DFT results

Task: estimate the r²SCAN result for Cs2FeCdC6N6 (Fm-3m, cubic).
Answer: cell volume per atom 19.3 Å3/atom

Task: estimate the MACE-MPA-0 (machine-learned potential) result for Sc3AlN4 (Pm-3m) (at 4 GPa).
Answer: cell volume per atom 10.7 Å3/atom

Task: estimate the SevenNet-l3i5 (machine-learned potential) result for Li3AgCl4 (R3m, rhombohedral) (under biaxial strain of +1% in the (0001) plane).
Answer: cell volume per atom 23.0 Å3/atom

Q: What does r²SCAN give for NbWMoMn (Imm2, orthorhombic)?
A: The cell volume per atom is 15.0 Å3/atom.